Calculated properties

Calculations on an O atom (bonded to 3 Ga; 3.18 Å from the defect) at interstitial H (charge +1; as a hydroxyl; nearest metals Ga at 2.2 Å, Ga at 2.4 Å, Ga at 2.5 Å, In at 2.9 Å and Ga at 3.3 Å) in amorphous In-Ga oxide (In:Ga = 1:2) with DFT (r2SCAN) (remark: such values missed their lab check; a learned potential made the glass) yield a ¹⁷O quadrupole coupling constant (C_Q) of 4.94 MHz and an electric-field-gradient (EFG) asymmetry η of 0.46.